DFT results

## LiMg4AlP4 [#12]
LAK results
formation energy from the elements: -0.72 eV atom⁻¹